| crystal | case | functional | remark | peak photoabsorption cross section in the single-peaked O K-edge spectrum [Mb] |
|---|---|---|---|---|
| amorphous InGaZnO4 | O atom (neighbours Ga at 1.86 Å (which has 4 O), Ga at 1.87 Å (4 O), Ga at 2.05 Å (5 O), Zn at 2.17 Å (4 O)), defect-free, quenched sample 7, 1 eV broadening, energy scale calibrated to ZnO's measured peak | r²SCAN with a full core hole | not checked against measurements; a learned potential made the glass | 1.23 |